First-principles data

With GGA-PBEsol, we obtain for the band of the antisymmetric C-H stretch of CH3 bonded to Si (6 modes per cell) at the reacting site after the step N-H* + SiMe3(NMe2) → N-SiMe3* + HNMe2 on β-Si₃N₄(101̄0) with NH₂ and NH coverages of 4.5 and 4.5 nm⁻² (1.3 nm² cell) (remark: the product may have lower forms) a mean bond length ⟨r⟩ of the stretching bonds of 1.104 Å.
Calculations on the Se-vacancy pair (Se(As)–Vac(Ga)) in gallium arsenide (charge -1, spin 1/2, about Cs symmetry, nucleus: Ga with 4 As at 2.43 to 2.48 Å, 2.43 Å from the atom with the most spin, mean of 2 alike) with r²SCAN on HSE06 geometries (remark: probably depends on the cell's size; rough, as it's sensitive to the k-mesh; the isotropic part lacks core polarization; in a test radical the isotropic part was over 25% off the all-electron value) yield an isotropic hyperfine parameter a(⁶⁹Ga) of -24.8 MHz and an anisotropic part (A∥ − a_iso)/2 of the ⁶⁹Ga hyperfine interaction of 1.84 MHz.
With DD-PBE0 on HSE06 geometries, we obtain for C on Al's site next to La on Al's site in α-Al2O3 (R-3c) (charge -2, spin 1/2, about C1 symmetry, nucleus: Al with 6 O at 1.78 to 2.05 Å, 2.8 Å from the atom with the most spin) a ²⁷Al nuclear quadrupole coupling constant (NQCC) of -4.79 MHz and a local spin population from Voronoi analysis of 0.010 electrons.
Calculations on a C atom (bonded to 3 H and C; one of 2 alike) of intact adsorbed iPrOH on bare hexagonal La₂O₃(0001) surface (coverage 0.83 per nm²) with HSE06 ΔSCF on r²SCAN+rVV10 geometries (remark: not checked against measurements; a little less sure, as it converged slowly) yield a core-level C 1s binding-energy shift relative to C bonded to 3 H and C in gaseous iPrOH, a mean over 2 such atoms of -1.04 eV.
Calculations on a C-for-O substitution in rutile tin dioxide (net spin 0 μB at charge +4 and 1 μB at charge +3, in a metastable form at charge +3) with HISS (remark: it has rearranged away from the named sites; one charge is never the lowest (negative U); the same atoms are lower as another defect; an unsure charge correction; from an extrapolated curve; such barriers missed their lab check, and real ones can be far lower) yield a classical e⁻ capture barrier (CCD curve crossing, q_initial = +4) of 0.00 eV, a Marcus barrier for electron capture in charge state +4 of 0.01 eV and an Eb (Marcus), hole capture, q = +3 of 0.97 eV.
Calculations on the aqueous cleavage of the Si-O bond of Si(OSiH3)(OH)2-OH (a cluster model of SiO2) by water (helped by H3PO4) (3 further explicit waters, etchant at 1 mol/L, associative path) with r²SCAN-D4/SMD//B3LYP-D4 (remark: this method missed its lab check; the change with temperature is unreliable) yield a log10 of the Eyring rate constant per bond (s⁻¹) at 80 °C and 1 M etchant of 0.5 and a log10 of the Eyring rate constant per bond (s⁻¹) at 160 °C and 1 M etchant of 0.7.
With r²SCAN, we obtain for the 12 non-hydroxyl O atoms (those within 4 Å of the defect) at interstitial H (charge -1; as a hydroxyl; nearest metals Zn at 2.4 Å, Zn at 2.5 Å, Ga at 2.6 Å, Zn at 2.7 Å and Ga at 3.2 Å) in amorphous Ga-Zn-O with Ga:Zn = 1:2 (remark: not checked against measurements; a learned potential made the glass; the structure isn't a minimum in HSE06; metals trap two of the electrons, and in HSE06 such forms are almost never as stable as charge +1; includes a lasting rearrangement of the glass; without the cell's charged background, about 0.2 eV higher per unit of positive charge) a mean O 1s ΔBE (initial state, same atoms, defective minus defect-free) of 0.22 eV.
Calculations on an O atom (bonded to 2 In and 2 Zn; 3.89 Å from the defect) at an O vacancy holding one H (charge +1; as H on metal; the missing O was bonded to 3 In; nearest metals In at 2.1 Å, In at 2.3 Å, In at 2.5 Å, Zn at 3.4 Å and In at 3.5 Å) in amorphous In-Ga-Zn oxide (In:Ga:Zn = 5:1:6) with HSE06 on r²SCAN geometries (remark: such values missed their lab check; a learned potential made the glass) yield an electric quadrupole coupling constant C_Q of the O-17 nucleus of 6.65 MHz.
Calculations on Na migration by the vacancy mechanism in RuSi (Pm-3m) (on Ru's site, paired with a vacancy of Ru, rich limits set by the pure elements or spontaneous vacancies, ignoring other compounds) with optB86b-vdW on r²SCAN geometries (remark: the same calculation in r2SCAN missed its lab check; an upper bound; sensitive to the numerical settings; diffusion in real samples may be far faster) yield a diffusion activation energy at the equilibrium vacancy concentration under Ru-rich conditions of 4.60 eV and a diffusion activation energy at the equilibrium vacancy concentration under Si-rich conditions of 4.00 eV.
With r²SCAN ΔSCF on r²SCAN+rVV10 geometries, we obtain for a P atom (bonded to 3 H, and to Hf of the surface) of intact adsorbed PH3 on pristine monoclinic HfO₂(001) (coverage 0.95 per nm²) (remark: not checked against measurements; the surface is metastable, as it has a lower form) a ΔBE(P 2p3/2) vs. gas-phase PH₃ (reference P bonded to 3 H) of -0.03 eV, an initial-state contribution to the P 2p3/2 core-level shift relative to P bonded to 3 H in gas-phase PH₃ of 1.69 eV and a P 2p3/2 core-level shift minus its initial-state part, relative to P bonded to 3 H in gas-phase PH₃ of -1.72 eV.
With r²SCAN + Boltzmann transport with a constant mean free path, we obtain for tantalum trisulfide (C2/m, monoclinic) (r2SCAN structure, axes b < c < a) (remark: this method missed its lab check; without dispersion, so weakly bound layers or chains may lie too far apart; the mean Hall coefficient's sign depends on the scattering that is assumed; may not be converged; the bands' parts of the mean Hall coefficient nearly cancel, so unequal scattering could change even its sign; so anisotropic that a polycrystal's value can lie far from the mean; numerically unsure, as it hardly conducts in one direction) an ordinary RH at 295 K (low-field limit, directional average, negative if electron-like) of 3.36 ×10⁻¹⁰ m³/C.
With r²SCAN, we obtain for one impact of a neutral 25 eV Ar atom on H-passivated Si(111) (one H per top-layer Si) (incident along the normal, aimed at a point 0.1 Å from the highest Si atom, on a line that passes 0.10 Å from H 1.5 Å above the top and 0.10 Å from Si at the top, slab at 0 K, at the moment of the greatest force on the projectile) (remark: not checked against measurements; one trajectory, not a mean) a system potential energy measured from that of the unperturbed target and the free projectile of 7.47 eV.
Calculations on the reaction Al(C2H5)3* → Al(C2H5)2* + C2H5* on Al-terminated θ-CuAl2(001) precovered with 2.2 hfac per nm² (1.83 nm² cell, hfac: hexafluoroacetylacetonate) with harmonic transition-state theory on rev-vdW-DF2 (remark: this method missed its lab check on clean surfaces' barriers; the barrier may be too high, as the path starts above the reactants' lowest state; the surface itself rearranges; counts from the reactant's rearranged layer; the top may be too high, as its layer is in a higher form than the reactant's; the search may have missed a lower arrangement of the layer; any barrier to entering the layer is left out; only an estimate, as no saddle converged; may be too fast, as any rise to the separated fragments isn't counted) yield a log10(sr) at 300 °C, with sr the reactive sticking coefficient without blocking by the layer of -5.4.
Calculations on an O atom (of a hydroxyl; neighbours In at 2.23 Å (which has 5 O), In at 2.25 Å (5 O), In at 2.29 Å (6 O); H at 0.993 Å; 0.99 Å from the defect) at interstitial H (charge +1; as a hydroxyl; nearest metals Zn at 2.3 Å, In at 2.6 Å, In at 2.7 Å, In at 2.8 Å and In at 3.0 Å) in amorphous In-Zn-O with In:Zn = 2:1 (1 eV broadening, energy scale calibrated to ZnO's measured peak) with r²SCAN with half a core hole (remark: not checked against measurements; a learned potential made the glass) yield a X-ray absorption cross-section σ at O K-edge peak 1 of 2 of 0.73 Mb and an O K-edge absorption cross section at the 2nd of 2 peaks of 1.47 Mb.
Calculations on a free-standing 1.2 nm thick (10-10) film of Al₃Ir (P6₃/mmc, hexagonal) (10 atomic layers, both faces Al-terminated) with r²SCAN (remark: not checked against measurements; partly reconstructed from the ideal cut) yield a formation energy per atom relative to the bulk compound at 0 K (chemical potential of excess atoms taken from aluminum metal) of 0.246 eV per atom and an E_excess/A_nominal at 0 K (surplus atoms vs. metallic Al) of 1.55 J/m^2.
Calculations on Al on Ge's site next to Al on Ge's site in diamond-cubic Ge (Fd-3m) (net spin 1 μB at charge -1 and 0 μB at charge -2) with HSE (remark: the pair isn't bound at some charges; such values missed their lab check) yield an effective phonon energy at charge -1, -1/-2 configuration coordinate of 17 meV, a lattice relaxation energy in charge state -2, starting from the relaxed structure of charge state -1 of 0.16 eV, a HR factor, q = -2, starting at the q = -1 geometry of 8.0, an effective phonon energy at charge -2, -1/-2 configuration coordinate of 20 meV and a free-to-bound emission linewidth at 0 K (electron capture in charge state -1) of 0.13 eV.